Simulation summary

According to DFT-LDA, a neutral Ir-on-Al antisite in Ir3InAl2 (P4/mmm) (24-atom cell) has a DOS within ~0.4 eV of E_F of 0.393 states/eV per atom.

According to rVV10, the (11-20) surface of Ti2Mo3 (R-3m) (13.2 Å film) has an E_vac − E_F of 4.79 eV.

At the DFT (PBEsol) level, AgGaOS (P2_1/c) shows a direction-averaged hole mass m_h (harmonic mean) of 1.107 m_0.

At the DD-r²SCANH level, S substituting for Se (site 2 of 4) in InGaSe2 (P-6m2) (1 in 24) shows a calculated largest gap near E_F of 1.614 eV and a calculated energy gap between occupied and unoccupied states of 1.614 eV.